Computed values

According to r²SCAN, initial state alone, L12 TiIr3 (space group Pm-3m) (element: Ir) has a mean Ir 4f7/2 core-electron binding energy (CEBE) neglecting final-state effects of 60.03 eV and an initial-state ΔE_B of Ir 4f7/2 (max − min over sites) of 0.00 eV.